First-principles data

* InGaTiO5 (Pnma): r2SCAN+rVV10 magnetic moment 0.0 μB per atom
* TaNiAl (No. 216): r2SCAN magnetic moment 0.0 μB per atom